## Ti2B3 in Cmcm, neutral boron vacancy (V_B) (site 1 of 3), in the boron-rich limit, using a cell of 50 atoms
DFT (r2SCAN) results
defect formation enthalpy ΔHf: 3.66 eV

## Mn4Co8Al2SnSi in C2/m
SOGGA results
remark: doubtful: it includes the strain energy of another functional's geometry
energy relative to the composition-weighted average of Mn2Co4AlSn and Mn2Co4AlSi in their R-3m forms: 3.671 meV/atom

## pyrite-type tin(IV) oxide in Pa-3, lithium-on-tin substitution (Li_Sn), 1 in every 16 substituted
DD-r²SCANH results
computed largest gap near EF: 1.270 eV
computed electronic gap between occupied and empty levels: 0.991 eV
net μ_spin per cell: 3 Bohr magnetons
highest spin moment of any atom: 0.446 Bohr magnetons
expt.: undoped SnO2 (phase not stated): band gap 3.6 eV (bulk, approximate)

## Be2Hf in P6/mmm
r²SCAN+rVV10 results
average DOS within approximately ±0.2 eV of the Fermi level: 0.487 states/eV per atom
Fermi velocity averaged over the Fermi surface: 5.586 10⁵ m/s

## Ni8Te in I4/mmm
vdW-DF2 results
average DOS within approximately ±0.2 eV of the Fermi level: 1.478 states/eV per atom
spin polarization near the Fermi level: -30.80 %
highest spin moment of any atom: 0.230 Bohr magnetons

## BaRh3Ge2 in Imma, neutral rhodium vacancy (V_Rh) (site 1 of 2), 36-atom simulation cell, with respect to the elemental phases
DFT (r2SCAN) results
remark: doubtful
defect formation enthalpy ΔHf: 1.24 eV

## Ni4Si in I4/m, (110) surface, 3.8 Å thick film
hybrid DFT (HSE06) results
computed energy gap: 0.00 eV

## Hf3ZrC2Sn2 in P3m1, (11-20) surface, 5.0 Å film
hybrid DFT (HSE06) results
work function: 3.36 eV

## Au2Ag7InSn2 in Amm2
TPSS results
average DOS within approximately ±0.4 eV of the Fermi level: 0.308 states/eV per atom

## MgRuO4, slab cut parallel to the (001) plane, ~10 Å thick, indexed on the ordered crystal's axes, outermost O replaced by S
DFT (r2SCAN) results
remark: doubtful
work function: 5.80 eV

## BaCdOPo in P63mc, neutral Po vacancy, 32-atom cell
r²SCANh results
computed largest gap near EF: 0.955 eV
computed electronic gap between occupied and empty levels: 0.955 eV

## SrGe2O5 in P-1, neutral germanium vacancy (V_Ge) (site 3 of 3), 48-atom supercell
DD-r²SCANH results
computed electronic gap between occupied and empty levels: 4.062 eV
net μ_spin per cell: 2 Bohr magnetons
highest spin moment of any atom: 0.789 Bohr magnetons

## RhSn2 in I4/mcm, silver-on-rhodium substitution (Ag_Rh), 1 in every 8 substituted
DFT (r2SCAN) results
average DOS within approximately ±0.4 eV of the Fermi level: 0.365 states/eV per atom

## SrNiF4, slab cut parallel to the (010) plane, ~7 Å thick, indexed on the ordered crystal's axes, outermost F replaced by H
HSE12s results
E_vac − E_VBM: 6.85 eV

## U2Rh2In in P4/mbm, Pt substituting for Rh, 12.5% Pt
DFT (r2SCAN) results
average DOS within approximately ±0.4 eV of the Fermi level: 1.249 states/eV per atom
spin polarization near the Fermi level: 50.58 %
net μ_spin per cell: 17.57 Bohr magnetons
highest spin moment of any atom: 2.089 Bohr magnetons

## MgCd2ZnS4 in R3m, neutral antisite zinc on the magnesium sublattice (Zn_Mg), 32-atom simulation cell, with respect to the elemental phases
optB88-vdW results
remark: doubtful: it includes the strain energy of another functional's geometry
defect formation enthalpy ΔHf: 1.49 eV

## La2Cu2AlGa5 in Amm2
DFT (r2SCAN) results
average DOS within approximately ±0.4 eV of the Fermi level: 0.319 states/eV per atom
modulus of rigidity (Hill average): 51.58 GPa
VRH Young's modulus: 128.8 GPa
energy relative to the composition-weighted average of LaCuGa3 and LaCuAl3 in their I4mm forms: 14.49 meV/atom
Poisson's ratio (Voigt–Reuss–Hill average): 0.248
longitudinal wave velocity of the polycrystalline aggregate: 4.772 km/s

## Y2Sc2Ge2N in I4/mmm, (100) surface, 8.5 Å film
hybrid DFT (HSE06) results
average DOS within approximately ±0.2 eV of the Fermi level: 0.410 states/eV per atom

## SbFeO2F2 in C2/c, titanium-on-antimony substitution (Ti_Sb), 1 in every 6 substituted
DFT (r2SCAN) results
a-axis length: 11.93 Å
b-axis lattice constant: 5.023 Å
lattice parameter c: 5.477 Å
average distance from the dopant site to its 4 nearest neighbors: 1.864 Å
relative change in volume per atom: 0.451 %

## Pd3PtIn4 in Im-3m
hybrid DFT (HSE06) results
bulk elastic modulus: 138 GPa

## In2Ge in Fm-3m, (110) surface, 7.2 Å thick film
DFT (r2SCAN) results
remark: doubtful
average DOS within approximately ±0.2 eV of the Fermi level: 0.477 states/eV per atom

## CuAg3Cd2Si2S4Te4 in C2
PET-OMAD-S+D3(BJ) (machine-learned potential) results
bulk elastic modulus: 60 GPa

## Al8N4As3P in Cm
DFT (r2SCAN) results
average distance from P to its 4 nearest neighbors: 2.323 Å
average distance from As to its 4 nearest neighbors: 2.375 Å

## TiRu3Al2 in P4/mmm, neutral antisite ruthenium on the aluminum sublattice (Ru_Al), 24-atom supercell
DFT (PBEsol) results
average DOS within approximately ±0.4 eV of the Fermi level: 0.627 states/eV per atom

## Cd4TeSe2S in Cm
DFT (PBEsol) results
hole effective mass mh* harmonically averaged over directions: 0.175 m0
energy relative to the composition-weighted average of Cd2SeS and Cd2TeSe in their Pmc21 forms: 13.79 meV/atom

## Mo2S2SeTe, arsenic-on-sulfur substitution (As_S) (site 2 of 2) in a sheet, 12.5% As-doped
r²SCAN+rVV10 results
net μ_spin per cell: 1 Bohr magnetons
highest spin moment of any atom: 0.187 Bohr magnetons

## sodium monophosphide (NaP) in P2_12_12_1, (001) surface, 10.0 Å thick film
hybrid DFT (HSE06) results
⟨dNN⟩: 2.554 Å
extent of the slab's atomic coordinates along the surface normal: 9.123 Å
shortest interatomic contact: 2.230 Å

## Bi2Sb4S3Te6 in Cm, nanosheet, number of layers: 2
r²SCAN+D3(BJ) results
cleavage energy: 0.30 J/m^2

## TiRu2Ni in P4/mmm
r²SCAN+rVV10 results
average DOS within approximately ±0.4 eV of the Fermi level: 0.897 states/eV per atom

## HfCo4As2 in P4_2/mnm, (100) surface, 10.4 Å thick film
DFT (r2SCAN) results
remark: doubtful
work function: 4.65 eV

## beryllium diphosphide (BeP2) in P4_12_12
PET-OMat-S (machine-learned potential) results
mean atomic volume: 16.4 Å³ per atom

## TiPt5P in P4/mmm
r²SCAN+D3(BJ)-ATM results
average DOS within approximately ±0.4 eV of the Fermi level: 0.580 states/eV per atom